With r²SCAN+rVV10, we obtain for a Fe monomer on bare GaN(10-10) (remark: this method missed its lab check on metal adatoms; a lower site may have been missed; one such structure, met by chance) a free-atom-referenced adsorption energy once the atom has entered or restructured the surface of -3.817 eV.
Calculations on bromine transfer from SiBrCl2* to the Sc/Si-terminated ScSi(010) surface (c < a < b axis convention) to give SiCl2* and Br* with rev-vdW-DF2 (remark: this method missed its lab check) yield a forward barrier E_a,fwd, referenced to the adsorbed reactant of 0.09 eV.
Calculations on the gas-phase reaction CH3CH2N(CH3)CH3 → N(CH3)2 + C2H5 with PBE0-D3(BJ) yield a molar enthalpy of reaction at 298 K of 309.1 kJ/mol and a reaction entropy ΔS at T = 298 K and p = 1 bar of 202 J/(mol K).
With HSE06 hybrid DFT, we obtain for an Y_Hf-La_Hf pair in ordered Hf0.5Zr0.5O2 (#7) (polar orthorhombic phase, Hf and Zr in alternate (001) planes, charge -1, spin 1/2, about C1 symmetry, nucleus: Zr with 7 O at 2.03 to 2.28 Å, 2.07 Å from the atom with the most spin) (remark: this charge is never the stable one; the isotropic part is numerically unsure by about 3 MHz; the isotropic part lacks core polarization) an isotropic ⁹¹Zr HFCC of 15.1 MHz.
Calculations on the band of the Si-O stretch of O bonded to Mo and Si (mixed with the bend of OH bonded to Si; one mode per cell) at the reacting site before the step O-Mo(NMe2)3* → O-MoH(NMe2)2* + MeN=CH2 (earlier: Mo(NMe2)4 binds at O-H and loses NMe2 as HNMe2) on SiO2(101) (α-cristobalite, 4.9 single silanols/nm²) (1.6 nm² per periodic cell) with r²SCAN+rVV10 (remark: not checked against measurements) yield an out-of-plane IR intensity per cell of 310 km/mol.
Calculations on the point defect Zr_Pb in galena (PbS) (#225) with DD-RSH-CAM yield a shortest Zr–S bond length, q = +2 of 2.58 Å and a Zr off-site displacement, q = +2 of 0.00 Å.
Calculations on a H_i-P_Si pair in sinoite (N2OSi2) (minimum-energy configuration at every charge state) with r2SCAN meta-GGA (remark: not checked against measurements) yield a defect relaxation volume for q = 0 of -2.0 Å^3, a slope of the defect formation energy versus biaxial strain in the (001) plane (tensile positive) for charge state 0 of 7 meV/% and a ∂E_form/∂ε for [100] uniaxial loading with free lateral relaxation, tensile strain positive, charge 0 of -31 meV/%.
Calculations on the point defect P_Al in w-AlN (C3v-symmetric defect, net charge +2) with RPBE at r²SCAN's lattice yield an average P–N bond length over 4 bonds to the defect P of 1.700 Å.
With optB88-vdW//rev-vdW-DF2, we obtain for the SiH3CH3* → CH3* + SiH3* step on a mixed Ni/Si-terminated NiSi(111) slab carrying 1.3 co-adsorbed iPr-amd per nm² (1.54 nm² cell, iPr-amd: N,N'-diisopropylacetamidinate) (remark: the same calculation in rev-vdW-DF2 missed its lab check on clean surfaces' barriers; an adsorbed state may be short-lived; only an estimate, as no saddle converged) a forward barrier E_a,fwd, referenced to the adsorbed reactant of 1.44 eV.
Calculations on an In atom (bonded to 5 O and 1 H; to 6 O without the defect; 2.35 Å from the defect) at an O vacancy with one H 3.4 Å away (charge -1; as H on metal; the missing O was bonded to 3 In and 1 Ga; the metals nearest to the vacant site are Ga at 1.5 Å, Zn at 1.9 Å, Ga at 2.2 Å, Zn at 3.2 Å and Ga at 3.3 Å) in a-InGaZnO4 with r2SCAN meta-GGA (remark: not checked against measurements; a learned potential made the glass; metals trap two of the electrons, and in HSE06 such forms are almost never as stable as charge +1; without the cell's charged background, about 0.2 eV higher per unit of positive charge; with the core hole its sign may differ) yield an initial-state In 1s binding energy relative to the average for indium in the defect-free film of 0.62 eV and an initial-state In 1s core-level binding energy shift relative to the same atom in the defect-free structure of 0.20 eV.
With ωB97X-D3(BJ), we obtain for gaseous V(OH)Cl3I a magnitude of the dipole moment of 2.08 D.
With r²SCAN-D4//ωB97X-D3(BJ), we obtain for the gas-phase ion-pair formation e⁻ + CoCp(C4H6) → Co(C4H6)⁺ + Cp⁻ + e⁻ (ligand: butadiene) (remark: not checked against measurements) a thermodynamic energy threshold E_thr at 0 K of 9.11 eV.